DFT (r2SCAN) gives Pt3Pd5 in R-3m (remark: metallic, and in good metals electrons carry most of the heat) an electronic thermal conductivity by Wiedemann Franz at 300 K of 63 W/(m K), a bulk over shear modulus of 3.43, a longitudinal sound speed of 4.39 km/s, a transverse sound speed of 2.01 km/s, a mean sound speed of 2.27 km/s, a Debye temperature of 273 K and a minimum lattice thermal conductivity of 0.77 W/(m K).

DFT (r2SCAN) predicts that SrSi6 in Cmcm (remark: metallic, and in good metals electrons carry most of the heat) has an electronic thermal conductivity by Wiedemann Franz at 300 K of 33 W/(m K), a bulk over shear modulus of 1.47, a longitudinal sound speed of 7.02 km/s, a transverse sound speed of 4.19 km/s, a mean sound speed of 4.64 km/s, a Debye temperature of 515 K and a minimum lattice thermal conductivity of 1.2 W/(m K).

DFT (r2SCAN) gives Zr4SiC2P in P-6m2 (remark: metallic, and in good metals electrons carry most of the heat) an electronic thermal conductivity by Wiedemann Franz at 300 K of 16 W/(m K), a bulk over shear modulus of 1.48, a longitudinal sound speed of 7.39 km/s, a transverse sound speed of 4.41 km/s, a mean sound speed of 4.88 km/s, a Debye temperature of 576 K and a minimum lattice thermal conductivity of 1.4 W/(m K).

DFT (r2SCAN) predicts that Cu2SrGeSi in I4mm (remark: metallic, and in good metals electrons carry most of the heat) has an electronic thermal conductivity by Wiedemann Franz at 300 K of 70 W/(m K), a bulk over shear modulus of 1.55, a longitudinal sound speed of 5.22 km/s, a transverse sound speed of 3.08 km/s, a mean sound speed of 3.41 km/s, a Debye temperature of 389 K and a minimum lattice thermal conductivity of 0.93 W/(m K).

DFT (r2SCAN) predicts that InHf4MgN2 in P-6m2 (remark: metallic, and in good metals electrons carry most of the heat) has an electronic thermal conductivity by Wiedemann Franz at 300 K of 15 W/(m K), a bulk over shear modulus of 1.55, a longitudinal sound speed of 4.84 km/s, a transverse sound speed of 2.85 km/s, a mean sound speed of 3.16 km/s, a Debye temperature of 366 K and a minimum lattice thermal conductivity of 0.89 W/(m K).

DFT (r2SCAN) gives Pt2NiW in Pmmm (remark: metallic, and in good metals electrons carry most of the heat) an electronic thermal conductivity by Wiedemann Franz at 300 K (PBEsol) of 81 W/(m K), a bulk over shear modulus of 2.18, a longitudinal sound speed of 5.03 km/s, a transverse sound speed of 2.68 km/s, a mean sound speed of 3.00 km/s, a Debye temperature of 369 K and a minimum lattice thermal conductivity of 0.99 W/(m K).

DFT (r2SCAN) predicts that Hf5ScN6 in C2/m (remark: metallic, and in good metals electrons carry most of the heat) has an electronic thermal conductivity by Wiedemann Franz at 300 K of 46 W/(m K), a bulk over shear modulus of 1.57, a longitudinal sound speed of 6.40 km/s, a transverse sound speed of 3.76 km/s, a mean sound speed of 4.16 km/s, a Debye temperature of 549 K and a minimum lattice thermal conductivity of 1.5 W/(m K).

DFT (r2SCAN) gives InTi3N2 in P63/mmc (remark: metallic, and in good metals electrons carry most of the heat) an electronic thermal conductivity by Wiedemann Franz at 300 K of 8.8 W/(m K), a bulk over shear modulus of 1.50, a longitudinal sound speed of 7.35 km/s, a transverse sound speed of 4.36 km/s, a mean sound speed of 4.83 km/s, a Debye temperature of 617 K and a minimum lattice thermal conductivity of 1.6 W/(m K).